DFT results

disordered RuO₂ adlayer on Ru(0001) with surface OH coverage of 3.8 per nm² (model of native RuOx on Ru), bis(ethylcyclopentadienyl)ruthenium adsorbed on a full inhibitor layer of acetic acid (bound by AcOH + OH* → C2H3O2* + H2O; 3.8 per nm²), slab cell with a surface area of 1.57 nm² by r²SCAN+rVV10 (remark: not checked against measurements; one patch of a glass that a learned potential made) → molecular adsorption energy (negative if bound) -1.19 eV
model of the native oxide film on cobalt, wurtzite CoO(0001) with bridging OH at a surface density of 5.7 nm⁻², HfCl4 adsorbed on a full inhibitor layer of butylphosphonic acid (bound by BuPO3H2 → PC4H10O3* + H*; 2.8 per nm²), less one molecule per cell,, slab cell with a surface area of 1.40 nm² by r²SCAN+rVV10 → d(Cl_ads–Co_surf), shortest 2.27 angstrom, d(Hf_ads–O_surf), shortest 1.99 angstrom, precursor Hf height relative to the top of the undisturbed layer (highest heavy atom) -3.1 angstrom, adsorbate net charge from Bader analysis -0.13 e
bare Mo(110), reaction Mo(CO)6 → Mo(CO)5* + CO* at a full inhibitor layer of (dimethylamino)trimethylsilane (bound by SiMe3(NMe2) → SiC5H14N* + ½ H2; 2.0 per nm²), 1.54 nm² cell, gas at 10 Pa by transition-state theory on optB88-vdW//r²SCAN+rVV10 (remark: not checked against measurements; from a constrained structure, not a true saddle; the inhibitors move aside, over an unknown barrier; the rate leaves out the wait in a deeper state, so may be far too fast; the top may be a constrained point on the way into the layer; with estimated vibrations) → log10 of the back-reaction rate constant in s⁻¹ at 250 °C -23.5, log10 of the reaction probability at 250 °C -10.4
model native oxide of W (amorphous WO₃, 4.1 OH per nm²) bearing O-MoCl₄* from O-H* + MoCl₅ → O-MoCl₄* + HCl, reaction MoCl4* + H2 → MoHCl3* + HCl, 1.46 nm² periodic slab, gas held at 10 Pa by transition-state theory on HSE06-D3(BJ)//r²SCAN+rVV10 (remark: not checked against measurements; one patch of a glass that a learned potential made; the precursor's own reaction is doubtful) → Arrhenius activation energy of the reaction from the adsorbed state at 250 °C 0.94 eV, log10 of the forward rate constant from the adsorbed state (s⁻¹) at 250 °C 0.4, log10 of the back-reaction rate constant in s⁻¹ at 250 °C 11.0, log10 of the reaction probability at 250 °C -11.4
clean W(110), reaction [C11H26NSi]* + HfCp(NMe2)3 → NMe2* + [C11H26NSi]Hf(C5H5)(NMe2)2* (HfCp(NMe2)3 = (cyclopentadienyl)tris(dimethylamido)hafnium) at a full inhibitor layer of (dimethylamino)dimethyl(octyl)silane (bound by SiMe2(nOct)(NMe2) → SiC11H26N* + CH3*; 1.3 per nm²), 1.48 nm² periodic slab, gas held at 10 Pa by transition-state theory on optB88-vdW//r²SCAN+rVV10 (remark: not checked against measurements; from a constrained structure, not a true saddle; the final products' energy is unknown; with estimated vibrations) → lg(r_net / s⁻¹) per site, competing pathways excluded, T = 150 °C -48.8, lg(r_net / s⁻¹) per site, competing pathways excluded, T = 250 °C -40.9, lg(r_net / s⁻¹) per site, competing pathways excluded, T = 350 °C -35.4
amorphous SiO2 with 4.1 OH per nm², reaction O-[C5H10F3Si]* + MoO2Cl2 → O-MoOCl2(O[C5H10F3Si])* at a full inhibitor layer of (dimethylamino)dimethyl(3,3,3-trifluoropropyl)silane (bound by SiMe2(C2H4CF3)(NMe2) + H* → SiC5H10F3* + C2H7N; 2.1 per nm²), 1.45 nm² cell, gas at 10 Pa by transition-state theory on r²SCAN+rVV10 (remark: not checked against measurements; an unconfirmed saddle; one patch of a glass that a learned potential made; the slab has a lower form; with estimated vibrations) → log10 of the forward prefactor in s⁻¹ at 400 °C, with the adsorbed state as the initial state 11.6, log10 of the forward rate constant from the adsorbed state (s⁻¹) at 400 °C -1.9
clean Co(0001), reaction [C4H9S]* + CoCp(CO)2 → [C4H9S]Co(C5H5)(CO)* + CO (CoCp(CO)2 = dicarbonyl(cyclopentadienyl)cobalt) at a full inhibitor layer of butanethiol (bound by BuSH → C4H9S* + ½ H2; 6.1 per nm²), 1.47 nm² periodic slab, gas held at 10 Pa by transition-state theory on r²SCAN+rVV10 (remark: not checked against measurements; from a constrained structure, not a true saddle; the final products' energy is unknown; with estimated vibrations) → lg(r_net / s⁻¹) per site, competing pathways excluded, T = 150 °C -50.5, lg(r_net / s⁻¹) per site, competing pathways excluded, T = 250 °C -41.2, lg(r_net / s⁻¹) per site, competing pathways excluded, T = 350 °C -34.8
a-HfO₂ (6.7 OH/nm²), reaction O-H* + HfCl4 → O-HfCl3* + HCl at a full inhibitor layer of hexafluoroacetylacetone (enol) (bound by Hhfac + OH* → C5HO2F6* + H2O; 2.5 per nm²), less one molecule per cell,, 1.19 nm² periodic slab, gas held at 10 Pa by transition-state theory on r²SCAN+rVV10 (remark: not checked against measurements; one patch of a glass that a learned potential made; the reference layer relaxed to a lower form; with estimated vibrations) → lg(r_net / s⁻¹) per site, competing pathways excluded, T = 150 °C 2.1, lg(r_net / s⁻¹) per site, competing pathways excluded, T = 250 °C 4.0, lg(r_net / s⁻¹) per site, competing pathways excluded, T = 350 °C 4.1